Computed values

Crystal; Space group; Functional; Result
Bi2Te2O7; C2/m; MACE-MPA-0+D3(BJ) (machine-learned potential); ΔHf -1.37 eV per atom
Sc3In2AlN6; Pmm2; r²SCAN; "a-axis lattice constant 3.164 angstrom; lattice parameter b 4.521 angstrom; c-axis length 9.505 angstrom"